Computed values

aqueous-phase reaction of HF2⁻ with SiH(SiH3)2-SiH3 (Si cluster model) that breaks the Si-Si bond, 6 further explicit waters, etchant at 1 mol/L, associative path; r²SCAN-D4/SMD//B3LYP-D4 (remark: this method missed its lab check; rough, as its top isn't a saddle); Gibbs free energy barrier at 25 °C (largest rise from the reactants or any preceding minimum) 136.6 kJ/mol; log10 of the per-bond transition state theory rate in s⁻¹ at 25 °C in 1 M etchant -11.1
the aqueous cleavage of the Si-O bond of SiH2(GeH3)-OH (a cluster model of SiGe) by water (helped by H3PO4), 3 further explicit waters, etchant at 1 mol/L, associative path; PBE0-D3(BJ)/SMD//B3LYP-D4 (remark: this method missed its lab check); Gibbs free energy barrier at 25 °C (largest rise from the reactants or any preceding minimum) 58.6 kJ/mol; log10 of the per-bond transition state theory rate in s⁻¹ at 25 °C in 1 M etchant 2.5
aqueous SiF3-NHSi(CH3)3 + HF + H3O⁺ reaction (Si–N cleavage, SiCN cluster model), 3 further explicit waters, etchant at 1 mol/L, its parts already together, associative path; PBE0-D3(BJ)/SMD//B3LYP-D4 (remark: this method missed its lab check; another path, with a much lower barrier, may be taken instead; ωB97M-V's Si-N barriers are far below those from measured etch rates); ΔG‡ at 25 °C (maximum rise in G from the reactants or any prior on- or off-path minimum) 65.0 kJ/mol; common logarithm of the transition-state theory (TST) rate per bond per second with 1 molar pre-associated etchant at 25 °C 1.4
the aqueous cleavage of the Si-O bond of Si(CH3)3-OH (a cluster model of a low-k organosilicate) by water, 3 further explicit waters, in pure water, direct path with no adduct; PBE0-D3(BJ)/SMD//B3LYP-D4 (remark: this method missed its lab check); Gibbs free energy barrier at 25 °C (largest rise from the reactants or any preceding minimum) 153.4 kJ/mol; common logarithm of the transition-state theory (TST) rate per bond per second in pure water at 25 °C -14.1
the aqueous oxidation of the In-P bond of In(OH)2(H2O)-PH2 (a cluster model of InP) by H2O2, no further explicit waters, etchant at 1 mol/L, multistep oxidation; ωB97M-V/SMD//B3LYP-D4 (remark: this method missed its lab check; B3LYP-D4 and ωB97M-V disagree, so the saddle may be misplaced; probably too high, as this functional overestimates saddles with a long O-O bond; the metal has fewer neighbors than in many solids, so may react far more easily than its film; the metal may hold too few waters; ωB97M-V's barriers on metals are below measured ones); Gibbs free energy barrier at 25 °C (largest rise from the reactants or any preceding minimum) 129.6 kJ/mol; log10 of the per-bond transition state theory rate in s⁻¹ at 25 °C in 1 M etchant -9.9
the aqueous cleavage of the Si-N bond of Si(NH2)3-NH2 (a cluster model of silicon nitride) by HF, 1 further explicit water, etchant at 1 mol/L, an alternative to the lowest path found, associative path; PBE0-D3(BJ)/SMD//B3LYP-D4 (remark: this method missed its lab check; ωB97M-V's Si-N barriers are far below those from measured etch rates); Gibbs free energy barrier at 25 °C (largest rise from the reactants or any preceding minimum) 25.1 kJ/mol
the aqueous cleavage of the Zr-O bond of Zr(OH)F2-OZr(OH)3 (a cluster model of ZrO2) by F⁻, 3 further explicit waters, etchant at 1 mol/L, an alternative to the lowest path found, a path on which the metal first binds the new group; LC-ωPBE-D3(BJ)/SMD//B3LYP-D4 (remark: this method missed its lab check; the metal has fewer neighbors than in many solids, so may react far more easily than its film; the metal may hold too few waters; ωB97M-V's barriers on metals are below measured ones; forms with a further bridge, which can be much lower, were left out); Gibbs free energy barrier at 25 °C (largest rise from the reactants or any preceding minimum) 66.4 kJ/mol
aqueous-phase oxidation of SiH2-Si at its Si-Si bond (edge site, H-passivated Si10 cluster, (100) model) by peracetic acid with HF, 3 further explicit waters, etchant at 1 mol/L, its parts already together, multistep oxidation; PBE0-D3(BJ)/SMD//B3LYP-D4 (remark: this method missed its lab check); Gibbs free energy barrier at 25 °C (largest rise from the reactants or any preceding minimum) 111.0 kJ/mol; common logarithm of the transition-state theory (TST) rate per bond per second with 1 molar pre-associated etchant at 25 °C -6.7
SiH(NH2)2-H + H2O2 in water, oxidation at the Si-H bond (cluster model of hydrogen-rich nitride or polysilazane), 3 further explicit waters, etchant at 1 mol/L, multistep oxidation; ωB97M-V/SMD//B3LYP-D4 (remark: this method missed its lab check); Gibbs free energy barrier at 25 °C (largest rise from the reactants or any preceding minimum) 66.7 kJ/mol; log10 of the per-bond transition state theory rate in s⁻¹ at 25 °C in 1 M etchant 1.1; Eyring log(k2/M⁻¹ s⁻¹) per bond at 25 °C and infinite dilution 1.1
the aqueous cleavage of the W-O bond of WO2(OH)-OWO2OH (a cluster model of WO3) by HF2⁻, 3 further explicit waters, etchant at 1 mol/L, an alternative to the lowest path found, a path on which the metal first binds the new group; r²SCAN-D4/SMD//B3LYP-D4 (remark: this method missed its lab check; the metal has fewer neighbors than in many solids, so may react far more easily than its film; the metal may hold too few waters; ωB97M-V's barriers on metals are below measured ones; forms with a further bridge, which can be much lower, were left out); Gibbs free energy barrier at 25 °C (largest rise from the reactants or any preceding minimum) 56.6 kJ/mol
H3O⁺-mediated Ge–Si bond hydrolysis in GeH(OH)2–SiH3 (SiGe cluster model) in aqueous solution, 3 further explicit waters, etchant at 1 mol/L, dissociative path; PBE0-D3(BJ)/SMD//B3LYP-D4 (remark: this method missed its lab check; probably too high, as the hydronium must stay beside the bond; ωB97M-V's barriers for Ge and SiGe are far above those from measured etch rates); Gibbs free energy barrier at 25 °C (largest rise from the reactants or any preceding minimum) 197.9 kJ/mol; log10 of the per-bond transition state theory rate in s⁻¹ at 25 °C in 1 M etchant -21.9
breaking of the Si-O bond in a cluster model of SiO2, Si(OH)F2-OSiH3, on reaction with HF in the aqueous phase, 1 further explicit water, etchant at 1 mol/L, associative path; LC-ωPBE-D3(BJ)/SMD//B3LYP-D4 (remark: this method missed its lab check); Gibbs free energy barrier at 25 °C (largest rise from the reactants or any preceding minimum) 53.1 kJ/mol; log10 of the per-bond transition state theory rate in s⁻¹ at 25 °C in 1 M etchant 3.5